DFT results

Calculations on NiAs-type SnCu (-1.5% [0001] uniaxial strain) with DFT-LDA (remark: without LO-TO splitting) yield a top zone-centre optical mode of 272 1/cm.
With AM05, we obtain for a 2D slab of PbO (biaxially strained in plane by -0.5%) (remark: without LO-TO splitting) a top zone-centre optical mode of 475 1/cm.
Calculations on monoclinic GeSiN2O (space group Cm) (-1.5% equibiaxial strain in (001)) with DFT (PBE) (remark: without LO-TO splitting) yield a top zone-centre optical mode of 963 1/cm.
With PET-OMat-S (machine-learned potential), we obtain for Cr5FeSe3Te3 (space group P3m1) (remark: without LO-TO splitting) a top zone-centre optical mode of 213 1/cm.
With DFT (PBE), we obtain for rock-salt PbSe (remark: without LO-TO splitting) a top zone-centre optical mode of 31 1/cm. In the lab, PbSe (Fm-3m) shows a zone-centre TO phonon of 5.5 meV (rock-salt).
With r2SCAN meta-GGA, we obtain for ZrCo3B2 (space group P6/mmm) (+1% uniaxial strain along [11-20]) (remark: without LO-TO splitting) a top zone-centre optical mode of 660 1/cm.
Calculations on cubic PdTe2 (space group Pa-3) with DFT (PBEsol) (remark: without LO-TO splitting) yield a top zone-centre optical mode of 170 1/cm.
Calculations on a 2D slab of ZrSSe with DFT (PBE) (remark: without LO-TO splitting) yield a top zone-centre optical mode of 311 1/cm.
Calculations on ScAgF4 (space group R-3m) with SevenNet-0 (machine-learned potential) (remark: without LO-TO splitting) yield a top zone-centre optical mode of 447 1/cm.
With GFN1-xTB (tight binding), we obtain for hexagonal diamond Sn (space group P63/mmc) (-1% equibiaxial strain in (11-20)) (remark: without LO-TO splitting) a top zone-centre optical mode of 226 1/cm. Experiment gives unstrained Sn (β-Sn, I41/amd) a highest zone-centre phonon of 132.5 cm⁻¹ (Γ5 mode, neutron scattering).
Calculations on Pt5Co4Pd (space group P4/m) with MACE-MPA-0 (machine-learned potential) (remark: without LO-TO splitting) yield a top zone-centre optical mode of 212 1/cm.
Calculations on a sheet of CdCl2 (+1.6% biaxial strain in its plane) with DFT (PBE) (remark: without LO-TO splitting) yield a top zone-centre optical mode of 219 1/cm.
Calculations on trigonal ZrMoN2 (space group P-3m1) with MACE-MPA-0 (machine-learned potential) (remark: without LO-TO splitting) yield a top zone-centre optical mode of 478 1/cm.
Calculations on monoclinic FePt3Ni2 (space group P2/m) with EAM (force field) (remark: without LO-TO splitting) yield a top zone-centre optical mode of 243 1/cm.
With PET-OMAD-S+D3(BJ) (machine-learned potential), we obtain for trigonal Al2AsSb (space group P3m1) (remark: without LO-TO splitting) a top zone-centre optical mode of 364 1/cm.
With r²SCAN+rVV10, we obtain for LaOBiS2 (space group P4/nmm) (-0.75% uniaxial strain along [110]) (remark: without LO-TO splitting) a top zone-centre optical mode of 507 1/cm.
With DFT (PBE), we obtain for hexagonal MoTaN2 (space group P-6m2) (remark: without LO-TO splitting) a top zone-centre optical mode of 594 1/cm.
With DFT (PBEsol), we obtain for NiAs-type ScTe (+1% equibiaxial strain in (0001)) (remark: without LO-TO splitting) a top zone-centre optical mode of 225 1/cm.
Calculations on monoclinic ZrGeSi4N8 (space group Pm) with GFN1-xTB (tight binding) (remark: without LO-TO splitting) yield a top zone-centre optical mode of 996 1/cm.
With MACE-MPA-0 (machine-learned potential), we obtain for cubic FeGa (space group Pm-3m) (remark: without LO-TO splitting) a top zone-centre optical mode of 224 1/cm.
Calculations on cubic Cs2InYBr6 (space group Fm-3m) (at the lattice parameters of Cs2NaYBr6) with PBE+SOC (remark: without LO-TO splitting) yield a top zone-centre optical mode of 200 1/cm.
Calculations on hcp Rh (+1.6% [11-20] uniaxial strain) with DFT (PBE) (remark: without LO-TO splitting) yield a top zone-centre optical mode of 238 1/cm.
With PET-MAD-S 1.6 (machine-learned potential), we obtain for orthorhombic Na2NiO2 (space group Immm) (+3% [100] uniaxial strain) (remark: without LO-TO splitting) a top zone-centre optical mode of 611 1/cm.
With r2SCAN meta-GGA, we obtain for a 2D slab of AlN (remark: without LO-TO splitting) a top zone-centre optical mode of 895 1/cm.